Computed values

rev-vdW-DF2 predicts that Ni(CH₃N(CH₂)CH₂CH₂N(CH₃)CH₃) adsorbate on NiAl(100) with Al termination has a net Bader charge on the adsorbate of -2.32 e, a work function change on adsorption (one adsorbate per 1.0 nm²) of -1.42 eV and a highest harmonic wavenumber of the adsorbate of 3047 cm-1.